bare cubic TaN(100), distorted, MoF6 adsorbed, cell footprint 1.54 nm² by r2SCAN+rVV10 (remark: a structure isn't fully relaxed; the ideal slab's distortion is peculiar to this cell) -> shortest F–Ta distance between the molecule and the surface (F in the molecule, Ta in the surface) 2.06 Å, shortest Mo–N distance between the molecule and the surface (Mo in the molecule, N in the surface) 2.19 Å, Δd_max(Mo–F)/d0 upon adsorption 17 %, net Bader charge of the adsorbed molecule -1.90 e